Simulation summary

* Ga<sub>5</sub>N<sub>2</sub>P<sub>3</sub> [Cm], neutral Ga-site vacancy (V<sub>Ga</sub>) (site 4 of 5), 30-atom cell: DFT-r2SCAN avg. 1NN radial relaxation around the defect (+ outward, − inward) 0.334 angstrom, displacement d<sub>max</sub> of the most displaced host atom 0.604 angstrom
* Ag2Al [Cm], neutral Al vacancy (site 1 of 2), 36-atom cell: DFT-r2SCAN avg. 1NN radial relaxation around the defect (+ outward, − inward) -0.025 angstrom, displacement d<sub>max</sub> of the most displaced host atom 0.053 angstrom
* Sc<sub>3</sub>C<sub>2</sub>Sb [P6<sub>3</sub>/mmc], neutral Sc-site vacancy (V<sub>Sc</sub>) (6-fold site), 36-atom cell: DFT-r2SCAN avg. 1NN radial relaxation around the defect (+ outward, − inward) 0.086 angstrom, displacement d<sub>max</sub> of the most displaced host atom 0.098 angstrom
* In<sub>7</sub>As<sub>5</sub>Sb<sub>2</sub> [Cm], neutral In-site vacancy (V<sub>In</sub>) (site 4 of 7), 42-atom cell: DFT-r2SCAN avg. 1NN radial relaxation around the defect (+ outward, − inward) -0.676 angstrom, displacement d<sub>max</sub> of the most displaced host atom 2.450 angstrom